DFT results

Rh$_{5}$Pt (P$\bar{6}$2m) / HSE06 / V/N: 14 Å^3/atom